AuLaPbSeTe2 (Cmcm, #63) by TASK → electron effective mass m* 0.28 m_e
scandium orthoniobate (I41/a, #88) by r2SCAN → ⟨ε∞⟩ 5.172, isotropically averaged refractive index n(λ → ∞) 2.274, birefringence Δn (ne − no) -0.130
Al2AsO8Sb (Cmmm, #65) by r2SCAN → theoretical min. direct gap 2.466 eV
AlAs2In3Sb2 (C2, #5), at 1.5 GPa by r2SCAN → V/N 29 Å³/atom
SiTe8V4 (F-43m, #216) by PBEsol → theoretical VBM–CBM gap 0.0 eV
AgBr6Cs2Lu (Fm-3m, #225) by HSE06 → theoretical VBM–CBM gap 4.3 eV
CsPdCl3 (C2/m) by HSE06 → V/N 36 Å³/atom
nickel monogermanide (P213, #198) by r2SCAN → lowest optical-branch frequency at the BZ center (negative for an imaginary mode) 81.58 1/cm
InPtZr (P-62m, #189) by HSEsol → DOS within ~0.2 eV of EF 0.197 states/eV per atom
Al3AsBP3 (Pmm2, #25) by r2SCAN → V/N 19 Å³/atom
Nb2VN3 (Amm2) by SOGGA → V/N 10 Å³/atom
Br2Cl4Tl2Zr (C2/m, #12) by WC → directional harmonic mean hole mass ⟨1/mh*⟩⁻¹ 1.590 m_e